Simulation summary

According to DFT-r2SCAN, monoclinic In2Ga3As2N3 [C2, No. 5] has an enthalpy of mixing ΔH_mix from the C2 end members In2Ga3As5 and In2Ga3N5 of 145.6 meV per atom.